First-principles data

Within PBE0, Ba4CaSnSi8B4O28 (space group Fmm2) is found to have a magnetization M of 0.00 μB/atom.